crystal; space group; case; functional; remark; result
bare Si(001)-2×1; -; "band of the As-H stretch of AsH2 bonded to Si (the higher in wavenumber of 2 such; one mode per cell) at the reacting site after the step AsH3(g) → AsH2* + H* (at the two atoms of one dimer (bare Si and bare Ge)), 2.4 nm² cell"; rev-vdW-DF2; the product may have lower forms; harmonic frequency ω 2054 cm⁻¹
monoclinic HfO₂; P2₁/c, No. 14; Si(Hf)–Ca(Hf) pair, charge -2, C1 symmetry, local vibrational mode: the highest of 2, mainly a stretch of O-Si; r2SCAN; "its lab check passed, but had no case like this; the structure may be metastable in r2SCAN"; "harmonic frequency ω 989 cm⁻¹; harmonic wavenumber for ²⁸Si → ³⁰Si isotopic substitution at the Si atom of the defect 983 cm⁻¹; harmonic frequency ω with an O atom 1.62 Å away from the defect's Si labeled as ¹⁸O instead of ¹⁶O 947 cm⁻¹"